| compound | system | theory | remark | Arrhenius parameter Ea of molecular desorption at 250 °C [eV] | log10 of the prefactor of molecular desorption in s⁻¹ at 250 °C | lg(k_des/s⁻¹), molecular desorption, T = 150 °C | lg(k_des/s⁻¹), molecular desorption, T = 250 °C | lg(k_des/s⁻¹), molecular desorption, T = 350 °C |
|---|---|---|---|---|---|---|---|---|
| amorphous SiO2 with 4.1 OH per nm² | HfCl4 adsorbed on a full inhibitor layer of butylphosphonic acid (bound by BuPO3H2 + OH* → PC4H10O3* + H2O; 3.4 per nm²), 1.45 nm² cell | transition-state theory on r²SCAN+rVV10 | not checked against measurements; one patch of a glass that a learned potential made; the slab has a lower form; with estimated vibrations | 1.95 | 17.2 | -6.1 | -1.7 | 1.4 |